Simulation summary

Crystal; Space group; Case; Method; Remark; Calculated band gap Eg [eV]
Cd6ZrO8; Fm-3m, #225; at p = 2 GPa; evGW0@PBEsol; -; 1.12
cubic lanthanum indate; -; -; HSE; -; 3.25
Sn2Ge2SSe3; I4/mmm, #139; at p = 3 GPa; HSE; -; 0.00
GeWS2Se2; C2/m; -; HSE; -; 0.00
Pb5SnS5Se; Pm; +2% uniaxial strain along [100], other dimensions held; LDA; -; 0.59
Co3Zn2B2; Cmmm, #65; magnetic ordering: ferromagnetic; HISS; doubtful: the cell isn't fully relaxed; 0.00
CoAl6Ge2; P-6, #174; ε_[11-20] = -4.5%, uniaxial; M06-SX; -; 0.00
C6H18I2N2Pd; C2/m, #12; -; HSE12s; -; 3.01
Sr3SnTe4; Pmm2, #25; -; LDA; -; 0.98
Mn8Ge; I4/mmm, #139; +1.6% biaxial strain in (001), no Poisson relaxation; r²SCAN; -; 0.00
Mg4Sc6HfZr; I4/mmm, #139; (001) plane strained biaxially by -2%; HSE; -; 0.00
HfClI3; P63mc, #186; -; r²SCANh; -; 4.14
TiMnPd6; P4/mmm, #123; -; HSE; -; 0.00
BaPbGa4O8; Pm, #6; at the lattice parameters of BaPbAl4O8; HSE; -; 4.55
K6OSe2; P-3m1, #164; +1.5% [1-100]/[0001] shear strain; HSE; -; 2.69
Sc6CrIr5; Immm; at 1.5 GPa; GGA-PBEsol; -; 0.00